Computed values

- 3C-SiC (F-43m), Ni on Si's site, in its lowest form at each charge: DD-r2SCAN (remark: not checked against measurements) lowest principal value of the elastic dipole (positive if it expands the crystal) (charge 0) -2.2 eV, middle principal value of the elastic dipole (positive if it expands the crystal) (charge 0) 5.3 eV, highest principal value of the elastic dipole (positive if it expands the crystal) (charge 0) 5.3 eV
- non-crystalline Ga-Zn oxide of metal composition Ga:Zn = 2:1, O atom (bonded to 2 Ga and 1 Zn; 3.02 Å from the defect) at an O vacancy holding one H (charge +1; as H on metal; the missing O was bonded to 3 Ga; nearest metals Ga at 1.9 Å, Ga at 2.4 Å, Ga at 2.6 Å, Ga at 3.0 Å and Zn at 3.3 Å): HSE06 on r2SCAN geometries (remark: such values missed their lab check; a learned potential made the glass; includes a lasting rearrangement of the glass) quadrupole coupling C_Q of ¹⁷O -5.52 MHz
- SiFI2* → SiFI* + I* on Ni/Si-terminated NiSi(111): harmonic transition-state theory on RPBE//rev-vdW-DF2 log10 of the forward rate constant in s⁻¹ (200 °C) 11.3, log10 of the forward rate constant in s⁻¹ (300 °C) 11.5, log10 of the forward rate constant in s⁻¹ (400 °C) 11.7
- In-Ga-Zn oxide (amorphous, 1:3:2 metal atomic ratio), O atom (of a hydroxyl; neighbours Zn at 1.99 Å (which has 5 O), Zn at 2.01 Å (4 O); H at 0.969 Å; 0.97 Å from the defect) at interstitial H (charge -1; as a hydroxyl; nearest metals Zn at 2.4 Å, Zn at 2.5 Å, Zn at 2.8 Å, In at 2.9 Å and Ga at 2.9 Å): LAK on r2SCAN geometries (remark: such values missed their lab check; a learned potential made the glass; metals trap two of the electrons, and in HSE06 such forms are almost never as stable as charge +1) quadrupole coupling C_Q of ¹⁷O -6.83 MHz, field-gradient asymmetry η 0.26